Simulation summary

compound, space group, case, method, remark, result
PdBi, #14, -, SCAN, -, N(E) within ~0.4 eV of EF 0.449 states/eV per atom
Zr2HfCo6Si6, #12, under uniaxial strain of +0.75% in the [100] direction, DFT-PBE, -, N(E) within ~0.4 eV of EF 0.585 states/eV per atom; E(ε) − E(0) 0.597 meV atom⁻¹; σ_uniaxial (tensile > 0) 1.970 GPa
NiCoSi4, #166, "(0001)-plane biaxial strain: -2.4%, cell clamped out of plane", DFT-PBE, -, N(E) within ~0.4 eV of EF 0.196 states/eV per atom; E(ε) − E(0) 19.36 meV atom⁻¹; mean biaxial stress (tension positive) -10.48 GPa
ZnCoO2, #156, "P3m1 ordering, 17% unlike pairs", DFT-PBE, doubtful, N(E) within ~0.4 eV of EF 0.464 states/eV per atom; spin polarization near the Fermi level -66.59 %